DFT results

## ordered ZnSe0.75S0.25 [P-43m, cubic], hydrogen interstitial, in the growth limit that most favours this defect
r2SCAN with HSE06 band edges results
formation energy (charge +1, Fermi level at VBM): 0.54 eV
formation energy (charge -1, Fermi level at VBM): 4.15 eV

## Sr2GeO4 [P21/c, monoclinic]
DFT-r2SCAN results
E_f: -2.7 eV atom⁻¹